DFT results

Compound, Case, Method, Remark, "ΔE_B(O 1s, initial state) with respect to the pristine-film O average [eV]"
"InGaZnO4 (amorphous, quench rate = 270 K/ps)", "O atom (neighbours Ga at 1.84 Å (which has 4 O), In at 2.05 Å (4 O), In at 2.20 Å (6 O)), defect-free, quenched sample 2", r2SCAN meta-GGA, not checked against measurements; a learned potential made the glass, 0.26